Simulation summary

compound	system	theory	remark	result
AlN(0001), with NH2 on three in four of the top Al atoms and NH3 on the rest, carrying the product of N-H* + RuCp2 → N-Ru(C5H5)* + CpH	reaction Ru(C5H5)* + H2 → RuH* + CpH, 1.00 nm² cell, gas at 10 Pa	transition-state theory on optB88-vdW//r²SCAN+rVV10	not checked against measurements; a structure isn't fully relaxed; an approximate top, which may be no true saddle; the polar slab has an unscreened field; the product can fall back, so it assumes a further step that takes 1 s; the reference surface relaxed to a lower form; the saddle covers only part of the step	log10 of the net rate per site in s⁻¹, ignoring competing reactions (150 °C) -24.0; log10 of the net rate per site in s⁻¹, ignoring competing reactions (250 °C) -21.5; log10 of the net rate per site in s⁻¹, ignoring competing reactions (350 °C) -19.4; log10 of the net rate per site in s⁻¹, ignoring competing reactions (450 °C) -15.9
Cu (111), bare	reaction Ru(chd)(CO)3 → Ru(chd)(CO)2* + CO* (Ru(chd)(CO)3 = tricarbonyl(1,3-cyclohexadiene)ruthenium) at a full inhibitor layer of acetic acid (bound by AcOH → C2H3O2* + ½ H2; 6.7 per nm²), less one molecule per cell,, supercell area 1.48 nm², p$_{gas}$ = 10 Pa	transition-state theory on rev-vdW-DF2//r²SCAN+rVV10	not checked against measurements; an unconfirmed saddle; the product can fall back, so it assumes a further step that takes 1 s; with estimated vibrations	log10 of the net rate per site in s⁻¹, ignoring competing reactions (150 °C) -20.9; log10 of the net rate per site in s⁻¹, ignoring competing reactions (250 °C) -19.6; log10 of the net rate per site in s⁻¹, ignoring competing reactions (350 °C) -18.8
amorphous Al2O3 with 7.2 OH per nm²	reaction O-H* + WOCl4 → O-WOCl3* + HCl at a full inhibitor layer of (dimethylamino)trimethylsilane (bound by SiMe3(NMe2) + H* → SiC3H9* + C2H7N; 2.7 per nm²), less one molecule per cell,, 1.11 nm² cell, gas at 10 Pa	transition-state theory on HSE06-D3(BJ)//r²SCAN+rVV10	not checked against measurements; one patch of a glass that a learned potential made; the slab has a lower form; with estimated vibrations	Arrhenius activation energy of the reaction from the adsorbed state (400 °C) 0.57 eV; log10 of the rate constant of the reaction from the adsorbed state in s⁻¹ (400 °C) 9.0; log10 of the reverse rate constant in s⁻¹ (400 °C) 6.5; log10 of the rate constant of desorption of the gaseous product in s⁻¹ (400 °C) 13.0; log10 of the reaction probability per collision (400 °C) 0.0
clean TiN(100)	reaction MoCl5 → MoCl4* + Cl* at a full inhibitor layer of benzoic acid (bound by PhCOOH → C7H5O2* + ½ H2; 5.6 per nm²), less one molecule per cell,, supercell area 1.78 nm², p$_{gas}$ = 10 Pa	transition-state theory on optB88-vdW//r²SCAN+rVV10	not checked against measurements; each molecule is taken to wait as the bound ion; from a constrained structure, not a true saddle; the top may be a constrained point on the way into the layer; with estimated vibrations	log10 of the reverse rate constant in s⁻¹ (400 °C) -9.4; log10 of the reaction probability per collision (400 °C) -17.8
hydroxylated m-ZrO$_{2}$($\bar{1}$11) with 4.5 bridging OH/nm²	reaction C2H5O* + H2O → EtOH + OH* at a full inhibitor layer of ethanol (bound by EtOH + OH* → C2H5O* + H2O; 4.5 per nm²), A = 1.33 nm² per cell	optB88-vdW//r²SCAN+rVV10	r2SCAN+rVV10 missed its lab check on layers' densities and losses; other bonds change too	reaction energy (from the separated reactants to the separated products) 0.37 eV; desorption energy of the gaseous product 0.67 eV
wz-CoO(0001) with 5.7 bridging OH nm⁻², as a model of the native oxide on cobalt	reaction Ru(tmm)(CO)3 → C7H5O3Ru* + H* (by C-H scission, and then H2O leaves to the gas; Ru(tmm)(CO)3 = tricarbonyl(trimethylenemethane)ruthenium) at a full inhibitor layer of aniline (bound by aniline + OH* → C6H6N* + H2O; 3.6 per nm²), less one molecule per cell,, A = 1.40 nm² per cell	optB88-vdW//r²SCAN+rVV10	not checked against measurements; other bonds change too; this method nearly closes the oxide's gap	reaction energy (from the separated reactants to the adsorbed products) 0.29 eV; reaction energy (from the separated reactants to the separated products) 0.84 eV
Si0.5Ge0.5(100), with OH on each dimer's Si and H on its Ge, on alternate sides of the row	tricarbonyl(trimethylenemethane)ruthenium adsorbed, 1.22 nm² cell	transition-state theory on ωB97M-V//r²SCAN+rVV10	not checked against measurements; one random arrangement of the alloy	Arrhenius activation energy of molecular desorption (250 °C) 0.50 eV; log10 of the rate constant of molecular desorption in s⁻¹ (150 °C) 11.6; log10 of the rate constant of molecular desorption in s⁻¹ (250 °C) 12.7
bare W(110)	reaction MoO2Cl2 → MoO2Cl* + Cl* at a full inhibitor layer of aniline (bound by aniline → C6H6N* + ½ H2; 2.7 per nm²), less one molecule per cell,, 1.48 nm² cell, gas at 10 Pa	transition-state theory on rev-vdW-DF2//r²SCAN+rVV10	not checked against measurements; with estimated vibrations	log10 of the rate constant of the reaction from the adsorbed state in s⁻¹ (400 °C) 9.9
hydroxylated wurtzite ZnO(0001), with 5.6 bridging OH per nm²	HfCl4 adsorbed on a full inhibitor layer of (dimethylamino)trimethylsilane (bound by SiMe3(NMe2) + H* → SiC3H9* + C2H7N; 2.8 per nm²), less one molecule per cell,, 1.44 nm² cell, gas at 10 Pa	transition-state theory on optB88-vdW//r²SCAN+rVV10	not checked against measurements; the polar slab has an unscreened field; with estimated vibrations	log10 of the equilibrium fractional coverage by the intact molecule, ignoring reactions (250 °C) 0.0
amorphous SiO2 with 4.1 OH per nm², carrying the product of O-H* + Ru(EtCp)(NC4H4) → O-Ru(EtCp)* + pyrrole	reaction Ru(EtCp)* + H2 → RuH(EtCp)* + H* (with that H on an atom that held the fragment), 1.45 nm² cell	ωB97M-V//r²SCAN+rVV10	not checked against measurements; one patch of a glass that a learned potential made; the precursor's own reaction is doubtful; the slab has a lower form	reaction energy (from the separated reactants to the adsorbed products) 0.50 eV
Ru (0001), bare	reaction [C3H4F3S]* + Hf(NMe2)4 → NMe2* + [C3H4F3S]Hf(NMe2)3 (Hf(NMe2)4 = tetrakis(dimethylamido)hafnium) at a full inhibitor layer of CF3C2H4SH (bound by CF3C2H4SH → C3H4SF3* + ½ H2; 5.7 per nm²), supercell area 1.57 nm², p$_{gas}$ = 10 Pa	transition-state theory on optB88-vdW//r²SCAN+rVV10	not checked against measurements; a surface atom is drawn up, over an unknown barrier; an inhibitor lifts off the surface, over an unknown barrier; from a constrained structure, not a true saddle; with estimated vibrations	log10 of the rate constant of the reaction from the adsorbed state in s⁻¹ (250 °C) -65.8
amorphous HfO2 with 6.7 OH per nm², carrying the product of Ru(tmm)(CO)3 → Ru(tmm)(CO)2* + CO	reaction Ru(tmm)(CO)2* + H2 → RuH(CO)2(tmm·H)* (and then RuC6H8O2 leaves to the gas), A = 1.19 nm² per cell	ωB97M-V//r²SCAN+rVV10	not checked against measurements; one patch of a glass that a learned potential made	activation barrier (from the adsorbed state) 0.71 eV; transition-state energy (relative to the separated reactants) 0.54 eV; reaction energy (from the separated reactants to the adsorbed products, with the surface annealed) -0.90 eV; reaction energy (from the separated reactants to the separated products, with the surface annealed) -0.05 eV; desorption energy of the gaseous product 0.85 eV
Si(100)-(2×1), with one H on each dimer atom, carrying the product of Si-H* + Ru(C6H6)(chd) → Si-Ru(C6H6)(chd·H)*	reaction Ru(C6H6)(chd·H)* + H2 → Ru(chd·H)(H2)* + C6H6 (with the co-reactant's H-H bond parted), 1.18 nm² cell, gas at 10 Pa	transition-state theory on rev-vdW-DF2//r²SCAN+rVV10	not checked against measurements; a higher saddle may lie on the way; a lower path may exist; with estimated vibrations	log10 of the net rate per site in s⁻¹, ignoring competing reactions (150 °C) -6.9; log10 of the net rate per site in s⁻¹, ignoring competing reactions (250 °C) -4.8; log10 of the net rate per site in s⁻¹, ignoring competing reactions (350 °C) -3.4; log10 of the net rate per site in s⁻¹, ignoring competing reactions (450 °C) -2.3
amorphous MoO3 with 4.1 OH per nm² (a model of molybdenum's native oxide), carrying the product of O-H* + MoO2(acac)2 → O-MoO2(acac)* + Hacac	reaction MoO2(acac)* + H2 → MoHO2* + Hacac, A = 1.46 nm² per cell	rev-vdW-DF2//r²SCAN+rVV10	not checked against measurements; one patch of a glass that a learned potential made; the precursor's own reaction is doubtful	reaction energy (from the separated reactants to the separated products) 1.99 eV
Mo (110), bare	MoF6 adsorbed on a full inhibitor layer of pyridine (bound by pyridine → C5H4N* + ½ H2; 4.6 per nm²), A = 1.54 nm² per cell	transition-state theory on optB88-vdW//r²SCAN+rVV10	not checked against measurements; each molecule is taken to wait as the bound ion; the adsorbed precursor is ionized, so this holds only at about one per cell; with estimated vibrations	Arrhenius activation energy of molecular desorption (400 °C) 2.13 eV; log10 of the rate constant of molecular desorption in s⁻¹ (250 °C) -5.2; log10 of the rate constant of molecular desorption in s⁻¹ (400 °C) -0.6; log10 of the rate constant of molecular desorption in s⁻¹ (550 °C) 2.3
amorphous WO$_{3}$ with an OH density of 4.1 nm⁻², as a model of native W oxide	reaction O-H* + MoCl5 → O-MoCl4* + HCl at a full inhibitor layer of 3-hexyne (bound by hexyne + H* → C6H11*; 2.7 per nm²), less one molecule per cell,, A = 1.46 nm² per cell	HSE06-D3(BJ)//r²SCAN+rVV10	not checked against measurements; from a constrained structure, not a true saddle; one patch of a glass that a learned potential made; the products lie above the transition state	transition-state energy (relative to the separated reactants) 0.02 eV; shift of the transition-state energy by the inhibitor (inhibited less uninhibited surface, each at its best site) 0.27 eV
unpassivated (010)-oriented NiSi (Pnma axes, with b the smallest lattice constant)	reaction C5H14NSi* → CH2* + C4H12NSi* at a full inhibitor layer of (dimethylamino)trimethylsilane (bound by SiMe3(NMe2) → SiC5H14N* + ½ H2; 0.9 per nm²), A = 1.13 nm² per cell	RPBE//r²SCAN+rVV10	r2SCAN+rVV10 missed its lab check on layers' densities and losses; the slab has a lower form	activation barrier 2.15 eV
NH$_{2}$/OH/NH-terminated amorphous Si$_{2}$N$_{2}$O (1.7, 3.4 and 3.4 groups/nm², respectively)	bis(ethylcyclopentadienyl)ruthenium adsorbed on a full inhibitor layer of (dimethylamino)trimethylsilane (bound by SiMe3(NMe2) + H* → SiC3H9* + C2H7N; 2.5 per nm²), A = 1.18 nm² per cell	ωB97M-V//r²SCAN+rVV10	not checked against measurements; one patch of a glass that a learned potential made; the slab has a lower form	molecular adsorption energy (negative if bound) -0.79 eV
β-Si$_{3}$N$_{4}$(0001) with 6.0 × 10¹⁴ cm⁻² OH and 6.0 × 10¹⁴ cm⁻² NH	reaction O-H* + Ru(C6H6)(chd) → O-Ru(chd)(C6H6·H)* (Ru(C6H6)(chd) = (benzene)(1,3-cyclohexadiene)ruthenium), A = 1.50 nm² per cell	HSE06-D3(BJ)//r²SCAN+rVV10	r2SCAN+rVV10 missed its lab check on barriers; a lower path may exist; the slab has a lower form	activation barrier (from the adsorbed state) 1.68 eV; transition-state energy (relative to the separated reactants) 0.89 eV